Within ωB97M-V//ωB97X-D3(BJ), gaseous RhCp(CO)(PH3) (name: carbonyl(cyclopentadienyl)(phosphine)rhodium) is found to have a residual weight of the relaxed anion's extra-electron orbital after projecting out the occupied free-atom shells of 5 % and a root-mean-square radius of the excess electron's orbital at the optimized anion geometry of 2.3 Å.